organosilica glass (SiCOH) with equimolar CH3 and Si (model composition Si₂₂C₂₂O₃₃H₆₆), one H2O molecule, at the limiting aperture of a single model cell, centered 1.71 Å from the closest atom of the undeformed glass, with a nearest contact of 1.87 Å from diffusant H to network O; r2SCAN+rVV10 (remark: the glass is a bond-switching model; a lower path may be missing); length of the hop over the barrier 4.9 Å; largest net move of an atom of the glass in the hop over the barrier 2.0 Å; barrier of that single hop from its shallower side (at coarser settings) 0.13 eV; barrier of that single hop from its deeper side (at coarser settings) 0.39 eV
phosphorus-doped oxide (PSG) with 1 P per 8 Si (Si₃₂P₄O₇₄ cell), one H2O molecule, at one supercell's bottleneck, ringed by 8 Si and 8 O atoms and centred 1.46 Å from the nearest atom of the empty host, with a closest H–O contact of 1.56 Å; r2SCAN+rVV10 (remark: the glass is a bond-switching model; a lower path may be missing); length of the hop over the barrier 3.8 Å; largest net move of an atom of the glass in the hop over the barrier 0.6 Å; barrier of that single hop from its shallower side (at coarser settings) 0.29 eV; barrier of that single hop from its deeper side (at coarser settings) 0.62 eV